Q: What does r2SCAN+U give for TcFeO3 [Cc, #9]?
A: The ΔHf is -1.6 eV atom⁻¹.

Q: What does DFT-PBEsol give for NaLi5Ba3Fe3Al3As8P [Pmmn]?
A: The K0 is 61 GPa.